With optB88-vdW//rev-vdW-DF2, we obtain for breakdown of CH2C already adsorbed on Al-terminated Al3Ti(110) into CH2* and adsorbed C (remark: the same calculation in rev-vdW-DF2 missed its lab check; the saddle has no imaginary mode on a rigid slab) an activation energy (E_a) relative to the adsorbed reactant state of 1.46 eV.
Calculations on the reaction MoO2(acac)2* → MoO2(CH3C(O)CC(CH3)O)(acac)* + H* on Mo(110) (acac: acetylacetonate) with r2SCAN+rVV10//rev-vdW-DF2 (remark: the same calculation in rev-vdW-DF2 missed its lab check) yield an activation energy (E_a) relative to the adsorbed reactant state of 0.68 eV and an E_TS relative to the gas-phase reactant of -5.99 eV.
With optB88-vdW//rev-vdW-DF2, we obtain for the formation of Mo(NH)F* and H* from Mo(NH2)F* on the Mo/N-terminated β-Mo2N(001) slab (remark: the same calculation in rev-vdW-DF2 missed its lab check; the program warned about an electronic state) an activation energy (E_a) relative to the adsorbed reactant state of 1.17 eV.
With RPBE//rev-vdW-DF2, we obtain for the reaction CHCO* → CHC* + O* on Ru(0001) precovered with 11.8 O per nm² (1.02 nm² cell) (remark: an adsorbed state may be short-lived) an activation energy (E_a) relative to the adsorbed reactant state of 2.88 eV.
With RPBE//rev-vdW-DF2, we obtain for cleavage of chlorine from surface-bound SiClF3, with SiF3 and Cl both staying adsorbed, on Mo3Si(110) terminated by silicon (remark: the reactant is unbound in this method, so this means little) an activation energy (E_a) relative to the adsorbed reactant state of 0.72 eV.
Calculations on the MoSi2(10-11) surface reaction CHOH* → COH* + H* (hexagonal crystal structure, Si-terminated slab) with optB88-vdW//rev-vdW-DF2 (remark: the same calculation in rev-vdW-DF2 missed its lab check; the barrier may be too low, as DFT didn't follow the whole path) yield an activation energy (E_a) relative to the adsorbed reactant state of 0.79 eV.
Calculations on the reaction Rh(CH2CHCHCH2)(Cp)* → Rh(CH2CHCCH2)(Cp)* + H* on Rh(211) precovered with 11.2 H per nm² (lateral cell area: 1.78 nm²) with optB88-vdW//rev-vdW-DF2 (remark: the same calculation in rev-vdW-DF2 missed its lab check on clean surfaces' barriers) yield an activation energy (E_a) relative to the adsorbed reactant state of 0.58 eV and an E_TS relative to the gas-phase reactant of -2.09 eV.
Calculations on CH3NH* ⟶ CH2NH* + H* at the Si-terminated (011) facet of PtSi (lattice constants b < a < c) with optB88-vdW//rev-vdW-DF2 (remark: the same calculation in rev-vdW-DF2 missed its lab check) yield an activation energy (E_a) relative to the adsorbed reactant state of 0.90 eV.
Calculations on Ta–ligand bond scission in Ta(CH3CH(CH2)CH3)Cl4* giving TaCl4* + CH3CH(CH2)CH3* over Al-terminated Al3Ta(110) with RPBE//rev-vdW-DF2 yield an activation energy (E_a) relative to the adsorbed reactant state of 0.70 eV.
Calculations on cleavage of hydrogen from surface-bound CH3CHCH3, with CH3CCH3 and H both staying adsorbed, on NiSi2(111) terminated by silicon with optB88-vdW//rev-vdW-DF2 (remark: the same calculation in rev-vdW-DF2 missed its lab check) yield an activation energy (E_a) relative to the adsorbed reactant state of 1.84 eV.
With r2SCAN+rVV10//rev-vdW-DF2, we obtain for the reaction AlClI* → AlCl* + I* on Al/Ni-terminated NiAl(110) (remark: the same calculation in rev-vdW-DF2 missed its lab check) an activation energy (E_a) relative to the adsorbed reactant state of 0.19 eV.
With rev-vdW-DF2, we obtain for the elementary step CH3CN* → CH2CN* + H* at the Al/Co-terminated (110) surface of CoAl (remark: this method missed its lab check) an activation energy (E_a) relative to the adsorbed reactant state of 1.41 eV and an E_TS relative to the gas-phase reactant of -0.76 eV.
Calculations on the reaction CN* → C* + N* on Ru/Si-terminated CsCl-type RuSi(110) with optB88-vdW//rev-vdW-DF2 (remark: the same calculation in rev-vdW-DF2 missed its lab check) yield an activation energy (E_a) relative to the adsorbed reactant state of 2.23 eV.
Calculations on the reaction C2H2* → 2 CH* on Ir(111) precovered with 7.8 CH per nm² (lateral cell area: 1.03 nm²) with r2SCAN+rVV10//rev-vdW-DF2 (remark: the same calculation in rev-vdW-DF2 missed its lab check on clean surfaces' barriers; the barrier may be too high, as the path starts above the reactants' lowest state) yield an activation energy (E_a) relative to the adsorbed reactant state of 1.20 eV and a reverse reaction barrier with respect to separately adsorbed products of 1.37 eV.
Calculations on CH3CH2CH3(ads) → CH3CH2CH2(ads) + H(ads) on C54-TiSi2(131) (Si/Ti termination, a < b < c) with rev-vdW-DF2 (remark: this method missed its lab check; the barrier may be too low, as DFT didn't follow the whole path) yield an activation energy (E_a) relative to the adsorbed reactant state of 0.85 eV and an E_TS relative to the gas-phase reactant of 0.17 eV.
Calculations on the reaction Al(N(CH3)2)2(acac)* → Al(N(CH3)2)(acac)* + N(CH3)2* on Al-terminated θ-CuAl2(001) (acac: acetylacetonate) with RPBE//rev-vdW-DF2 yield an activation energy (E_a) relative to the adsorbed reactant state of 0.59 eV and an E_TS relative to the gas-phase reactant of -0.04 eV.